Calculated properties

Zn substituting for Hf near the a-HfO2/a-In3GaZn2O8 interface (5.4 Å from interface 1 in a-HfO2, coordinated by 6 O) was studied in HISS (remark: one site in one model; involves a charge at which the stack's own anions bond to each other; the same calculation in HSE06 missed its lab check), where its transition level above valence band of amorphous In3GaZn2O8 (0/-2) equals 1.73 eV.